First-principles data

With DFT-r2SCAN, we obtain for fluorine at the symmetric [11̄0] tilt boundary Σ3 (112) of fcc rhodium (substitutional at Rh site, 2.83 solute atoms/nm²) a closest F-Rh approach of 2.11 angstrom, a Bader charge of the F solute of -0.66 e and an extra boundary-normal displacement of the grains compared with the clean boundary (positive = expansion) of -0.01 angstrom.